Formula	Case	Functional	Remark	Ground-state IAO charge of N [e]
slab of GaN with Si3N4-covered polar faces	N atom (bonded to 3 Si at 1.71 to 1.77 Å; 3.6 Å from the defect's centre; 5.3 Å into the amorphous Si3N4 from the interface at the N face (000-1) of GaN) at an N vacancy (charge +1; 3.7 Å into the amorphous Si3N4 from the interface at the Ga face (0001) of GaN) in a stack	HSE	one small model of the interface; includes a wider rearrangement of the stack; a lower structure may be missing	-1.12
Al2O3/GaN(0001) interface	N atom (bonded to 1 N at 1.26 Å and 2 Ga at 2.01 to 2.11 Å; 1.6 Å from the defect's centre; 4.6 Å into the GaN from the interface at the Ga face (0001) of GaN) at a Ga vacancy (charge +3; 6.1 Å into the GaN from the interface at the Ga face (0001) of GaN) in a stack	HSE	one small model of the interface; the glass has partly ordered; atoms move off their sites	-0.36
Al2SiO5/GaN(0001) interface	N atom (bonded to 1 Si at 1.78 Å and 3 Ga at 2.00 to 2.01 Å; bonded to the added Si; 1.5 Å into the GaN from the interface at the Ga face (0001) of GaN) at a Ga dangling bond (backed by three N) with Si in place of the Ga (charge +1; spin moment 1 μB; 1.0 Å into the GaN from the interface at the Ga face (0001) of GaN) in a stack	HSE	one small model of the interface	-0.89
Al0.25Ga0.75N coherently grown on (0001)-oriented GaN	N atom (bonded to 1 Al at 1.89 Å and 3 Ga at 1.93 to 1.98 Å; 3.2 Å from the defect's centre; 1.0 Å into the Al0.25Ga0.75N from the interface at the Ga face (0001) of GaN) at an N vacancy (charge -1; 1.0 Å into the Al0.25Ga0.75N from the interface at the Ga face (0001) of GaN) in a stack	HSE	one small model of the interface; the alloy is an ordered stand-in	-0.91
slab of Al0.25Ga0.75N with Si3N4-covered polar faces	N atom (bonded to 3 Si at 1.70 to 1.86 Å; 1.9 Å from the defect's centre; 3.6 Å into the amorphous Si3N4 from the interface at the N face (000-1) of Al0.25Ga0.75N) at a Si dangling bond (backed by three N) (charge -1; 5.2 Å into the amorphous Si3N4 from the interface at the N face (000-1) of Al0.25Ga0.75N) in a stack	HSE	one small model of the interface	-1.12